Simulation summary

We ran r²SCAN+rVV10 on YAgSnCl6 (space group P-31c) and found that its cell volume per atom is 27.3 Å^3/atom.
We ran DFT-HSE06 on beta-VO<sub>5</sub>S and found that its size of the largest magnetic moment inside any vanadium atomic sphere is 0.73 μB and its size of the largest magnetic moment inside any oxygen atomic sphere is 0.12 μB.
When Rb<sub>3</sub>BrCl<sub>2</sub> (space group Immm, No. 71) is calculated with r²SCAN+rVV10 shifted to the HSE06 gap, the E<sub>onset</sub> (direct absorption, α = 1/μm) is 5.90 eV, the calculated absorption onset energy minus bandgap is 0.06 eV, the E<sub>onset</sub> (direct absorption, α = 10/μm) is 6.79 eV, the coefficient of direct absorption for 589 nm light is 0.00 per μm and the theoretical maximum power conversion efficiency of a 0.5 μm thick solar cell from direct absorption is 0.0 %.
We ran r²SCAN+rVV10 on SnAgLaTe<sub>3</sub> (space group P2<sub>1</sub>/m, No. 11) and found that its m<sub>e</sub>* is 0.66 mₑ.
When Co<sub>3</sub>Tl<sub>2</sub>Cl<sub>8</sub> (space group C2/m, No. 12) is calculated with r²SCAN+U+rVV10, the net magnetization is 0.00 μ_B/atom.
When C<sub>9</sub>H<sub>19</sub>BN<sub>4</sub>O<sub>5</sub> (space group Cc, No. 9) is calculated with r²SCAN+rVV10, the conduction-band density-of-states effective mass is 1.8 mₑ, the effective density of states for electrons at T = 300 K is 6.2e+19 cm^-3, the E<sub>CB2</sub> − E<sub>CB1</sub> is 0.00 eV, the hole mass is 16 mₑ, the m<sub>h</sub>* (DOS) is 11 mₑ and the effective density of states at the valence band edge at 300 K is 9e+20 cm^-3.
When Ca2PdZn (space group P4/mmm) is calculated with DFT-r2SCAN, the volume-normalised absorption cross-section of a small spherical particle in water over 400–700 nm is 39 μm²/μm³ and the volume-normalised absorption cross-section of a small spherical particle in water over 700–1350 nm is 6.2 μm²/μm³.
When NpFeY<sub>2</sub>O<sub>8</sub> (space group Cmmm, No. 65) is calculated with r²SCAN+U, the E<sub>form</sub> is -2.97 eV atom⁻¹.
We ran DFT-r2SCAN on PdMn<sub>2</sub>Te<sub>4</sub> (space group C2/m, No. 12) and found that its incompressibility is 55 GPa.
We ran DFT-r2SCAN on In<sub>2</sub>Mg<sub>4</sub>La (space group P4<sub>2</sub>/mnm, No. 136) and found that its bare Drude plasma energy is 3.48 eV, its ħω of the lowest plasmon is 11.30 eV, its plasmonic quality factor −ε<sub>1</sub>/ε<sub>2</sub> at 633 nm is 0.52, its solar absorptance of an opaque sample is 36 %, its VLT (10 nm film) is 23 % and its bandwidth of hyperbolic dispersion is 0.00 eV.
When UCs<sub>2</sub>Br<sub>2</sub>Cl<sub>4</sub> (space group I4/mmm, No. 139) is calculated with DFT-HSE06, the calculated bandgap energy is 3.20 eV.
We ran DFT-r2SCAN on Ga<sub>2</sub>AuCu<sub>2</sub> (space group C2/m, No. 12) and found that its DOS at E<sub>F</sub> with SOC is 0.29 per eV per atom.
When NaC2N3 (space group P21/c) is calculated with DFT-r2SCAN, the E<sub>form</sub> is -0.21 eV atom⁻¹.
We ran DFT-r2SCAN on AlGaCu<sub>4</sub>TiSc (space group P4/mmm, No. 123) and found that its cell volume per atom is 13.9 Å^3/atom.
We ran r²SCAN+U on CrAg<sub>2</sub>F<sub>7</sub> (space group C2/c, No. 15) and found that its net magnetization is 0.10 μ_B/atom.
When tin-119 Mössbauer spectra of C<sub>16</sub>H<sub>22</sub>Br<sub>6</sub>F<sub>2</sub>N<sub>2</sub>Sn (space group P-1, No. 2) is calculated with r²SCAN+rVV10, the Sn IS vs. CaSnO<sub>3</sub> or SnO<sub>2</sub> is 1.04 mm/s, the tin quadrupole splitting Δ is -0.23 mm/s, the EFG tensor eigenvalue V<sub>zz</sub> for Sn is 2.75 ×10²¹ V/m² and the (V<sub>xx</sub> − V<sub>yy</sub>)/V<sub>zz</sub> at the Sn site is 0.23.
We ran DFT-r2SCAN on Sr5Rh2Sb (space group I4/mcm) and found that its DOS at the Fermi level is 0.42 per eV per atom.
When Sc<sub>6</sub>SbSe<sub>4</sub> (space group Cmcm, No. 63) is calculated with DFT-r2SCAN, the Se 4p electron count per atom (filled states) is 4.7 and the E<sub>F</sub>-referenced center of mass of the occupied Se 4p partial DOS is -5.02 eV.
We ran DFT-r2SCAN on Ga<sub>4</sub>Cu<sub>3</sub>PtSr<sub>2</sub> (space group P-4m2, No. 115) and found that its imaginary part of the dielectric constant due to interband transitions at 0.5 eV is 81, its imaginary part of the dielectric constant due to interband transitions at 0.75 eV is 57, its imaginary part of the dielectric constant due to interband transitions at 1 eV is 37, its imaginary part of the dielectric constant due to interband transitions at 1.25 eV is 27, its imaginary part of the dielectric constant due to interband transitions at 1.5 eV is 21 and its imaginary part of the dielectric constant due to interband transitions at 2 eV is 12.
When C12H10BrNO (space group P-1) is calculated with r²SCAN+rVV10, the elastic stiffness C24 is -4.7 GPa, the elastic stiffness C25 is -2.6 GPa, the elastic stiffness C26 is 0.6 GPa, the elastic stiffness C34 is -1.9 GPa, the elastic stiffness C35 is -3.3 GPa and the elastic stiffness C36 is 2.0 GPa.
When K<sub>2</sub>IrNH<sub>3</sub>Cl<sub>5</sub> (space group Pnma, No. 62) is calculated with DFT-r2SCAN, the electronic band gap at the r2SCAN level without SOC is 2.34 eV.
When SnFe<sub>4</sub>Nb (space group F-43m, No. 216) is calculated with DFT-r2SCAN, the DOS at the Fermi level is 0.22 per eV per atom.
We ran r²SCAN+rVV10 on NiGeSe<sub>3</sub> (space group C2/m, No. 12) and found that its pressure coefficient of the band gap dE_g/dP is -109 meV/GPa, its calculated change in band gap per unit volumetric strain is 2.40 eV, its calculated V(∂E<sub>g</sub>^dir/∂V) is 2.07 eV and its inverse volume compressibility is 22.0 GPa.
When SrBa<sub>2</sub>GeO (space group P4/mmm, No. 123) is calculated with r²SCAN+rVV10, the average Bader charge of Ba is 1.19 e, the average Bader charge of Sr is 1.35 e, the average Bader charge of Ge is -2.23 e and the average Bader charge of O is -1.51 e.